Calculated properties

| Formula | System | Method | Remark | ΔrH(298 K) [kJ/mol] |
|---|---|---|---|---|
| gas-phase reaction Ru(iPr-amd)2 + H2O → Ru(OH)(iPr-amd) + HiPr-amd | iPr-amd: N,N'-diisopropylacetamidinato | ωB97M(2)//PBE0-D3(BJ) | not checked against measurements | 123.5 |